Simulation summary

| Formula | Symmetry | Case | Functional | Remark | Result |
|---|---|---|---|---|---|
| Cs$_{2}$BeO$_{2}$ | No. 12 | neutral H at an interstitial site (H$_{\mathrm{i}}$), 30-atom cell | LDA | doubtful | net spin moment of the cell 0.000 μB; largest spin moment on one atom 0.000 μB |
| LaUAs$_{2}$ | No. 123 | - | SevenNet-0 (machine-learned potential) | - | elastic constant C44 16.77 GPa; Poisson's ratio (Hill average) 0.303 |